DFT-r2SCAN predicts that NaLaSn2(P2S6)2 (P1) has a shear modulus of 15 GPa and a Young's modulus of 37 GPa.

r2SCAN+rVV10 with the gap of HSE06, with independent particles gives LiGe3N4 (Aea2) an Im(ñ) of the film at 193 nm of 0.90 and a 193 nm refractive index (RI) of the film of 2.59.

an optimally tuned hybrid (PBE-based) gives ZnBeTe2 (P-4m2) an optimally tuned short-range exact-exchange fraction of 34.4 % and a mean-square spread of the Wannier orbital chosen for optimal tuning of 3.24 Å².

PBEsol, with HSE06's band energies gives GeSi7C8 (Pmm2) (carriers: both) an ambipolar mobility of 591 cm²/(V s).

DFT-r2SCAN predicts that Ag2ZnSiTe4 (I-42m) (temperature: 300) has a lattice thermal conductivity along the most conductive direction at 300 K (BTE, r2SCAN) of 1.53 W/(m·K), an average lattice thermal conductivity κL at 300 K without isotope scattering (Boltzmann transport equation, r2SCAN) of 1.40 W/(m·K), a relative weight of four-phonon processes in the scattering of heat-conducting phonons at 300 K (r2SCAN Boltzmann transport) of 21.1 %, a mean free path above which phonons carry half of the heat at 300 K (Boltzmann transport, r²SCAN) of 30.4 nm, a κ_lat along the a axis at 300 K from the phonon Boltzmann equation in r2SCAN of 1.53 W/(m·K) and a κL along b at 300 K (r2SCAN, phonon BTE) of 1.53 W/(m·K).

DFT-HSE06 gives SbSeS5 (P1) a calculated direct band gap of 2.41 eV.

DFT-r2SCAN gives HfP2O7 (P21/c) an E_compound − E_competing phases of 19 meV atom⁻¹.

DFT-HSE06 predicts that Li3Sm3Te2O12 (Ia-3d) has a formation energy of -2.40 eV/atom.

r2SCAN, for the best-conducting or the mean polarisation gives SrCaNi2H6 (P4/mmm) a lowest plasmon excitation energy (polarization-averaged or polarized along the best-conducting direction) of 1.90 eV.

perturbation theory (r2SCAN) predicts that BaSnGeSbAs (P42) (temperature: 300, bands: hse06, carriers: electrons, doping: 19) has an ε∞ (AMSET input) of 14.0.

DFT-r2SCAN predicts that HfTiO4 (I41/amd) has a V/N of 12.1 Å^3/atom.

DFT-r2SCAN gives MgAl2SiP4 (Pc) a D_calc of 2.30 g/cm3, an E_compound − E_competing phases of 24 meV atom⁻¹ and a cohesive energy Ec of 4.00 eV/atom.

DFT-r2SCAN predicts that LaCoSn (P4/nmm) has a largest local moment of 1.73 μ_B, a Js of 0.00 T, a magnitude of the spin polarization at the Fermi level of 0.00 % and an energy advantage of parallel spin alignment over the best alternative arrangement of -17 meV per magnetic atom.

r2SCAN+rVV10 gives the (411) facet of In4Bi3 (I-43d) a specific surface energy of 0.52 J/m².

r2SCANh gives SiC2 (P43212) a formation energy of 0.78 eV/atom.

DFT-r2SCAN gives Nb3Ge (P42/n) a net spin moment of 0.00 μB/atom.